Calculated properties

compound  symmetry  case  theory  remark  energy of formation [eV/atom]
AgVF$_6$  R-3, rhombohedral  -  DFT-PBEsol  -  -2.33
TaAg3  P4/nmm  -  DFT-r2SCAN  -  0.08
Ti$_4$RuAlC$_2$  P-6m2, hexagonal  -  SCAN  doubtful: it includes the strain energy of another functional's geometry  -0.74
TiZrPtS6  P3m1  -  N12  doubtful: it includes the strain energy of another functional's geometry  -0.93
MnCo$_2$Zn  R-3m, rhombohedral  -  DFT-PBEsol  not the ground state; doubtful  0.01
In$_5$BP$_4$Sb$_2$  Cm, monoclinic  -  DFT-PBEsol  -  0.03
BaCa$_4$Bi$_2$O$_2$  Pmm2, orthorhombic  -  SevenNet-0+D3(BJ) (machine-learned potential)  -  -1.81
Ge$_2$AlTaO$_6$  R-3, rhombohedral  R-3 configuration, 100% heteroatomic pairs  DFT-HSE06  doubtful: it includes the strain energy of another functional's geometry  -2.25
CuAu$_2$Sn$_4$  C2/m, monoclinic  -  DFT-r2SCAN  -  -0.08
C$_5$H$_5$NSe$_3$  P-1, triclinic  -  PET-OMat-S+D3(BJ) (machine-learned potential)  -  0.16
La4Ga3  R-3  -  r2SCAN+SOC  -  -0.54
Mn$_4$FeCo$_3$  Pmmm, orthorhombic  -  DFT-PBEsol  -  0.04
ZrPd5Ag2  I4/mmm  -  LAK  -  -0.43
Cd3ZnS2Te2  R3m  -  WC  -  -0.46
Pb$_3$HgS$_4$  P1, triclinic  -  DFT-PBEsol  -  -0.43
LuNbSe4  C2/c  -  r2SCAN-L  doubtful: it includes the strain energy of another functional's geometry  -1.17